DFT-r2SCAN predicts that BiInPt2Zr2 (I-42d) has an In 5p electron count per atom (filled states) of 2.5, a DOS-weighted average of E − E_VBM over occupied In 5p states of -2.19 eV, a Bi 6s electron count per atom (filled states) of 1.7, a DOS-weighted average of E − E_VBM over occupied Bi 6s states of -11.59 eV, a Bi 6p electron count per atom (filled states) of 3.6 and a DOS-weighted average of E − E_VBM over occupied Bi 6p states of -3.34 eV.
DFT-r2SCAN gives ZnIr4Rh5 (P4/mmm) a nearest-neighbour Rh–Ir distance of 2.67 Å, a nearest-neighbour Rh–Zn distance of 2.67 Å and a closest Rh–Rh contact distance of 2.71 Å.